First-principles data

Formula & Space group & Functional & Re ε_r at 633 nm wavelength & Imaginary part of the dielectric function at 633 nm \\
\hline
Ti2MnGa2 & #127 & DFT (r2SCAN) & 2.7 & 23 \\
Zr2Fe & I4/mcm & DFT (r2SCAN) & -5.1 & 22 \\
Sr2Ag2In & #15 & DFT (r2SCAN) & -9.9 & 12 \\
LaMgAg & P-62m & DFT (r2SCAN) & -9.0 & 14 \\
Zn2Ga3Al4 & C2/m & DFT (r2SCAN) & -56 & 31 \\
FeCo & #227 & DFT (r2SCAN) & -6.5 & 21 \\
Cu3Zn2Al & #65 & DFT (r2SCAN) & 1.4 & 12 \\
ScZn4Ga & #191 & DFT (r2SCAN) & -10 & 23 \\
Ag4GaAl2 & #156 & DFT (r2SCAN) & -19 & 26 \\
Th7Ru3 & P63mc & DFT (r2SCAN) & -12 & 27 \\
Na3PTe4 & #217 & r2SCAN+rVV10 & 11 & 2.0 \\
Pt8Ga2Ge & #12 & DFT (r2SCAN) & -3.9 & 22 \\